Calculated properties

compound  symmetry  method  result  experimental value
Mo3Hf3CN5  P2/m, #10  LDA  density of states within about 0.4 eV of the Fermi level 0.396 states/eV per atom  -
hcp Ag  P63/mmc  EAM (force field)  elastic constant C44 22.19 GPa; Poisson's ratio (Hill average) 0.369; longitudinal speed of sound in a polycrystal 3.733 km/s; transverse speed of sound in a polycrystal 1.700 km/s; elastic Debye temperature 221.0 K  Ag (Fm-3m): Poisson's ratio = 0.38 (bulk), longitudinal speed of sound = 3.607 km/s (0.99 fine), transverse speed of sound = 1590 m/s (from measured elastic properties); Ag (fcc, Fm-3m): Debye temperature = 215 K